First-principles data

| Formula | Symmetry | Method | Elastic constant C44 [GPa] | Poisson's ratio (Hill average) | Longitudinal speed of sound in a polycrystal [km/s] | Transverse speed of sound in a polycrystal [km/s] | Elastic Debye temperature [K] |
|---|---|---|---|---|---|---|---|
| rhombohedral Ru2HfVN4 | R3m | PET-OMat-S (machine-learned potential) | 27.27 | 0.378 | 5.627 | 2.496 | 386.9 |